r²SCAN predicts that Lu$_2$PoO$_2$ (I4/mmm, no. 139) has a r2SCAN gap without the coupling of 0.64 eV.

r²SCAN predicts that Rb$_2$TiPoS$_2$ (Cmcm, no. 63) has a r2SCAN gap without the coupling of 0.87 eV.

r²SCAN predicts that PbSn3Te4 (Pm-3m) has a r2SCAN gap without the coupling of 0.11 eV.

r²SCAN gives BaGeSe3 (C2/m) a r2SCAN gap without the coupling of 1.62 eV.